Simulation summary

r2SCAN meta-GGA gives C on O's site with added H near the interface of amorphous SiO2 on β-Ga2O3(-201) (interface 1, 3.2 Å deep in β-Ga₂O₃) (remark: one site in one model; shallow levels aren't counted; the passivant doesn't stay bonded at the defect; includes a wider rearrangement of the stack; its depth differs with its charge) a stable charge state q for EF at valence-band maximum of β-Ga₂O₃ of 7 e and a stable defect charge with Fermi energy at the conduction band bottom of β-Ga₂O₃ of -1 e.
r2SCAN meta-GGA predicts that Ti on Ga's site near the interface of amorphous Al2O3 on β-Ga2O3(-201) (interface 1, 2.3 Å deep in β-Ga₂O₃) (remark: one site in one model; shallow levels aren't counted) has a stable charge state q for EF at valence-band maximum of β-Ga₂O₃ of 1 e and a stable defect charge with Fermi energy at the conduction band bottom of β-Ga₂O₃ of 0.00 e.